At the r²SCAN+rVV10 level, P-6m2 NbN(10-11) on P41212 SiO2(100) shows a shortest distance across of 1.97 Å. According to r²SCAN+rVV10, Pnma CaZrO3(010) on Fm-3m CoSi2(110) (remark: carriers leaked into the film; an idealized interface; this method failed its lab check) has an inverse interface capacitance with frozen ions of -1.7 m²/F and an added equivalent oxide thickness with frozen ions of -0.6 Å. According to r²SCAN+rVV10 with HSE06 band edges, rhombohedral SrZrN$_2$ (10$\bar{1}$4) on top of cubic Ge (110) has a valence offset (film less substrate) of -1.03 eV and a conduction offset (film less substrate) of -0.56 eV. At the r²SCAN level, Ca2In on GaN(10-10) shows an interface energy of 0.29 J/m². At the r²SCAN+rVV10 level, bilayer Bi2Te2Se (remark: this method failed a lab check: work of separation) shows a work of separation of 0.292 J/m². At the r²SCAN+rVV10 with dielectric-dependent hybrid r²SCAN band edges level, tetragonal CuGaTe$_2$ (110) on top of B3 AlSb (110) (remark: this method missed its lab check) shows a conduction offset (film less substrate) of -0.35 eV. According to r²SCAN, ZrAl3 on 4H-SiC(0001) has an interface energy of 1.89 J/m². According to r²SCAN+rVV10, Cu(111) on VSi2(0001) (C40 structure) has a work of separation of 3.17 J/m², a work of adhesion (at most twice the metal's surface energy) of 3.17 J/m², a contact angle of 45 degrees and a spacing of 2.03 Å. At the r²SCAN+rVV10 level, Pm-3m CuAu3(100) on Im-3m Cr(100) shows a work of separation of 3.88 J/m², a shortest distance across of 2.68 Å and a contact potential of 1.12 eV. According to a dielectric-dependent hybrid with spin–orbit coupling, the β-Al$_{1.25}$In$_{0.25}$Ga$_{0.5}$O$_3$/β-(In$_x$Ga$_{1-x}$)$_2$O$_3$ (x = 0.125) heterojunction (substrate: β-AlIn$_{0.25}$Ga$_{0.75}$O$_3$($\bar{2}$01)) (remark: this method failed a lab check: barrier for holes) has a hole barrier from the first layer into the second of -0.287 eV. At the r²SCAN+rVV10 level, orthorhombic YAlO$_3$ (001) on a body-centered cubic W (110) substrate (remark: this method missed its lab check) shows a static permittivity of the film along the normal of 17.3. According to r²SCAN+rVV10, bixbyite Lu$_2$O$_3$ (100) on a monoclinic La$_2$SiO$_5$ (100) substrate has a work of separation of 2.38 J/m², a shortest distance across of 2.21 Å and an interface dipole of 2.51 eV. At the r²SCAN+rVV10 with HSE06 band edges level, hexagonal BeO (11$\bar{2}$0) on top of rhombohedral GeTe (11$\bar{2}$0) shows a valence offset (film less substrate) of -3.74 eV and a conduction offset (film less substrate) of 5.15 eV. According to r²SCAN with hybrid band edges, amorphous Sc0.9B0.1O1.5 on GaN (remark: a learned potential made the glass) has a hole barrier of 1.203 eV. According to r²SCAN with HSE06 band edges, Nb3Ir on H-terminated diamond(110) (remark: this method failed its lab check) has an electron barrier of 4.80 eV and a hole barrier of 0.50 eV. At the r²SCAN+rVV10 level, Pm-3m TbMg(110) on P42/mnm MgF2(110) (remark: this method failed a lab check: work of separation) shows a work of separation of 0.81 J/m². According to dielectric-dependent PBE0, the B$_{0.8}$Ti$_{0.2}$O$_{1.6}$/4H-SiC interface (remark: a learned potential made the glass) has a theoretical insulator gap of 7.389 eV. At the r²SCAN with hybrid band edges level, the Sn$_x$Zr$_{1-x}$O$_2$ (x = 0.6)/GaP interface (remark: a learned potential made the glass; this method failed its lab check) shows an electron barrier of -0.644 eV and a hole barrier of 2.68 eV. At the r²SCAN+rVV10 with HSE06 band edges level, F-43m GaAs(110) on P42/mnm GeO2(110) shows a valence offset (film less substrate) of 2.60 eV and a conduction offset (film less substrate) of 0.16 eV. At the HSE06 with spin–orbit coupling level, the In$_{0.1875}$Al$_{0.5625}$Ga$_{0.25}$N/GaN heterojunction (substrate: GaN(0001)) shows an electron barrier from the first layer into the second of -0.108 eV, a theoretical first layer's gap of 3.516 eV and a theoretical second layer's gap of 3.223 eV. At the r²SCAN+rVV10 level, orthorhombic CaZrO$_3$ (010) on a face-centered cubic Al (100) substrate (remark: carriers leaked into the film; an idealized interface; this method failed its lab check) shows an inverse interface capacitance with frozen ions of -2.0 m²/F and an added equivalent oxide thickness with frozen ions of -0.7 Å. According to r²SCAN, As in place of Si at the interface of Ti5Si3(0001) on Si(111) (1.95×10¹⁴ per cm²) (remark: another sort of site lies lower; an idealized interface; this method failed its lab check) has an electron barrier of 0.48 eV and a hole barrier of 0.30 eV. At the r²SCAN+rVV10 level, face-centered cubic Rh (110) on a bixbyite Lu$_2$O$_3$ (110) substrate shows a shortest distance across of 2.03 Å and an interface dipole of 2.14 eV. According to r²SCAN+rVV10, rhombohedral NaRhO$_2$ (10$\bar{1}$1) on a monoclinic Ga$_2$S$_3$ (010) substrate has a shortest distance across of 1.91 Å.